1. TiMoN2 in P4/mmm, at the lattice parameters of TiNbN2: WC (remark: doubtful) mean Fermi velocity 5.172 10⁵ m/s
2. CdSiSb2 in P4/mmm, at the lattice parameters of CuSiSb2: rev-vdW-DF2 (remark: doubtful) mean Fermi velocity 10.40 10⁵ m/s